Calculated properties

[MS1] Zr5Te4 in I4/m, N substituting for Te, 1 in 12 (remark: doubtful: it includes the strain energy of another functional's geometry): substitution energy E_sub = 0.72 eV
[HSE] rock-salt indium monoselenide in Fm3̄m, No. 225, (001)-oriented surface, 8.7 Å thick layer: calculated electronic band gap = 0.00 eV [experiment: bulk InSe (rhombohedral, R3m): band gap 1.32 eV (indirect)]
[PBEsol+SOC] Heusler GdAu₂In, (110)-oriented surface, 4.9 Å thick layer: work function = 3.92 eV
[GGA-PBEsol] A-site-ordered perovskite YCr₄Cu₃O₁₂, Mn substituting for Cr, 1/8 substitution: substitution energy E_sub = 0.52 eV